Within PBEsol, YScTe6 (space group Amm2, #38) is found to have a density ρ of 6.61 g/cc, a decomposition energy ΔEd (compound minus competing phases) of 19 meV atom⁻¹ and a density of states at the Fermi level of 0.28 per eV per atom.
LiSiAsO5 (space group P321, #150) (temperature: 300) was studied in Boltzmann equation in PET-MAD, on a structure that the potential relaxed and DFT didn't, where its mean phonon thermal conductivity κph at 300 K from the Peierls-Boltzmann equation with a learned interatomic potential equals 13.37 W m-1 K-1, its MLIP-BTE lattice thermal conductivity κL in the best-conducting direction at 300 K equals 14.20 W m-1 K-1, its min. principal κL (300 K, BTE, MLIP) equals 11.72 W m-1 K-1, its lattice thermal conductivity anisotropy ratio κ_max/κ_min at 300 K (BTE, machine-learned potential) equals 1.21, its mean phonon thermal conductivity κph at 300 K for isotopically pure material (Boltzmann transport, machine-learned force field) equals 13.50 W m-1 K-1 and its average phonon linewidth-to-frequency ratio at 300 K from the Boltzmann transport equation with a machine-learned interatomic potential equals 1.22 %.
Within r2SCAN+rVV10 with independent particles and HSE06's gap, where absorption reaches 1 per μm, Rb2Te2 (space group Pbam, #55) (remark: by direct transitions alone, 0.59 eV above the indirect gap) is found to have a photon energy at which the absorption coefficient reaches 1 μm⁻¹ of 2.23 eV.
Within r2SCAN, Mg3Zn(O2)4 (space group R-3) is found to have a magnetic moment per atom of 0.00 μB/atom.